Simulation summary

Task: estimate the r2SCAN+rVV10 result for Ba3YScS6 (R-3c).
Answer: single-axis rms displacement u_rms (Ba, 298 K) 0.095 Å, single-axis rms displacement u_rms (Y, 298 K) 0.083 Å, single-axis rms displacement u_rms (Sc, 298 K) 0.084 Å and single-axis rms displacement u_rms (S, 298 K) 0.095 Å

Q: What does r2SCAN give for CoRu3 (P-6m2)?
A: The single-axis rms displacement u_rms (Co, 298 K) is 0.072 Å and the single-axis rms displacement u_rms (Ru, 298 K) is 0.050 Å.

Q: What does r2SCAN give for SrPd4O8 (R-3m)?
A: The single-axis rms displacement u_rms (Sr, 298 K) is 0.102 Å, the single-axis rms displacement u_rms (Pd, 298 K) is 0.071 Å and the single-axis rms displacement u_rms (O, 298 K) is 0.084 Å.

Q: What does r2SCAN give for Ti2Pt2GaSb (I-42d)?
A: The single-axis rms displacement u_rms (Ti, 298 K) is 0.067 Å, the single-axis rms displacement u_rms (Pt, 298 K) is 0.065 Å, the single-axis rms displacement u_rms (Ga, 298 K) is 0.074 Å and the single-axis rms displacement u_rms (Sb, 298 K) is 0.066 Å.

Q: What does r2SCAN+rVV10 give for ordered Cd0.5Zn0.5Te (P3m1)?
A: The single-axis rms displacement u_rms (Cd, 298 K) is 0.150 Å, the single-axis rms displacement u_rms (Zn, 298 K) is 0.135 Å and the single-axis rms displacement u_rms (Te, 298 K) is 0.122 Å.

Task: estimate the r2SCAN+rVV10 result for Ba5CrN5 (C2/m).
Answer: single-axis rms displacement u_rms (Ba, 298 K) 0.101 Å, single-axis rms displacement u_rms (Cr, 298 K) 0.085 Å and single-axis rms displacement u_rms (N, 298 K) 0.111 Å

Q: What does r2SCAN+U give for iron orthotitanate (C2/c)?
A: The single-axis rms displacement u_rms (Fe, 298 K) is 0.087 Å, the single-axis rms displacement u_rms (Ti, 298 K) is 0.079 Å and the single-axis rms displacement u_rms (O, 298 K) is 0.079 Å.

Q: What does r2SCAN+rVV10 give for BiAsO3 (P21/c)?
A: The single-axis rms displacement u_rms (Bi, 298 K) is 0.098 Å, the single-axis rms displacement u_rms (As, 298 K) is 0.092 Å and the single-axis rms displacement u_rms (O, 298 K) is 0.118 Å.

Q: What does r2SCAN give for Ag2MgSiS4 (I-42m)?
A: The single-axis rms displacement u_rms (Ag, 298 K) is 0.180 Å, the single-axis rms displacement u_rms (Mg, 298 K) is 0.127 Å, the single-axis rms displacement u_rms (Si, 298 K) is 0.099 Å and the single-axis rms displacement u_rms (S, 298 K) is 0.120 Å.

Q: What does r2SCAN+rVV10 give for Zr2TeS3 (C2/m)?
A: The single-axis rms displacement u_rms (Zr, 298 K) is 0.100 Å, the single-axis rms displacement u_rms (Te, 298 K) is 0.098 Å and the single-axis rms displacement u_rms (S, 298 K) is 0.096 Å.

Q: What does r2SCAN give for FeB-type HfSi (Pnma)?
A: The single-axis rms displacement u_rms (Hf, 298 K) is 0.056 Å and the single-axis rms displacement u_rms (Si, 298 K) is 0.062 Å.

Q: What does r2SCAN+rVV10 give for Ba2Zn2Bi2O (P63/mmc)?
A: The single-axis rms displacement u_rms (Ba, 298 K) is 0.106 Å, the single-axis rms displacement u_rms (Zn, 298 K) is 0.107 Å, the single-axis rms displacement u_rms (Bi, 298 K) is 0.098 Å and the single-axis rms displacement u_rms (O, 298 K) is 0.106 Å.

Task: estimate the r2SCAN result for Y2Mo4O15 (P21/c).
Answer: single-axis rms displacement u_rms (Y, 298 K) 0.084 Å, single-axis rms displacement u_rms (Mo, 298 K) 0.089 Å and single-axis rms displacement u_rms (O, 298 K) 0.127 Å

Q: What does r2SCAN give for Co4Ni (I4/m)?
A: The single-axis rms displacement u_rms (Co, 298 K) is 0.070 Å and the single-axis rms displacement u_rms (Ni, 298 K) is 0.070 Å.

Task: estimate the r2SCAN+rVV10 result for Ba2Ag2ThSe5 (C2/m).
Answer: single-axis rms displacement u_rms (Ag, 298 K) 0.140 Å, single-axis rms displacement u_rms (Ba, 298 K) 0.122 Å, single-axis rms displacement u_rms (Th, 298 K) 0.093 Å and single-axis rms displacement u_rms (Se, 298 K) 0.111 Å

Q: What does r2SCAN give for Sr3Al2Si2 (Immm)?
A: The single-axis rms displacement u_rms (Sr, 298 K) is 0.101 Å, the single-axis rms displacement u_rms (Al, 298 K) is 0.097 Å and the single-axis rms displacement u_rms (Si, 298 K) is 0.098 Å.

Q: What does r2SCAN give for Cm6HfO12 (R-3)?
A: The rms vibrational amplitude of curium atoms along a single axis at 298 K is 0.065 Å, the single-axis rms displacement u_rms (Hf, 298 K) is 0.060 Å and the single-axis rms displacement u_rms (O, 298 K) is 0.083 Å.

Q: What does r2SCAN give for aluminium hydride (Cmcm)?
A: The single-axis rms displacement u_rms (Al, 298 K) is 0.084 Å and the single-axis rms displacement u_rms (H, 298 K) is 0.154 Å.

Task: estimate the r2SCAN result for TmCuB5O10 (Ibam).
Answer: single-axis rms displacement u_rms (Tm, 298 K) 0.067 Å, single-axis rms displacement u_rms (Cu, 298 K) 0.077 Å, single-axis rms displacement u_rms (B, 298 K) 0.072 Å and single-axis rms displacement u_rms (O, 298 K) 0.086 Å

Task: estimate the r2SCAN result for Pt5InSi (P4/mmm).
Answer: single-axis rms displacement u_rms (Pt, 298 K) 0.073 Å, single-axis rms displacement u_rms (In, 298 K) 0.077 Å and single-axis rms displacement u_rms (Si, 298 K) 0.070 Å

Q: What does r2SCAN give for half-Heusler hafnium nickel tin?
A: The single-axis rms displacement u_rms (Hf, 298 K) is 0.062 Å, the single-axis rms displacement u_rms (Ni, 298 K) is 0.065 Å and the single-axis rms displacement u_rms (Sn, 298 K) is 0.063 Å.

Q: What does r2SCAN give for Ca2MgO3 (P-3m1)?
A: The single-axis rms displacement u_rms (Ca, 298 K) is 0.067 Å, the single-axis rms displacement u_rms (Mg, 298 K) is 0.081 Å and the single-axis rms displacement u_rms (O, 298 K) is 0.074 Å.

Task: estimate the r2SCAN result for KAu2O4 (I41/a).
Answer: single-axis rms displacement u_rms (K, 298 K) 0.127 Å, single-axis rms displacement u_rms (Au, 298 K) 0.085 Å and single-axis rms displacement u_rms (O, 298 K) 0.109 Å

Q: What does r2SCAN give for CaZnGe2N4 (I-4)?
A: The single-axis rms displacement u_rms (Ca, 298 K) is 0.100 Å, the single-axis rms displacement u_rms (Zn, 298 K) is 0.085 Å, the single-axis rms displacement u_rms (Ge, 298 K) is 0.064 Å and the single-axis rms displacement u_rms (N, 298 K) is 0.079 Å.